First-principles data

tantalum nickel copper silicide (TaNiCuSi2) (I-4m2, tetragonal) by SG4 => single-crystal elastic constant C33 298.4 GPa, single-crystal elastic constant C44 89.53 GPa, Poisson's ratio (Voigt–Reuss–Hill average) 0.336, longitudinal sound velocity vl (polycrystalline) 5.725 km s⁻¹, isotropic aggregate VS 2.845 km s⁻¹, Debye temperature derived from elastic moduli 405.5 K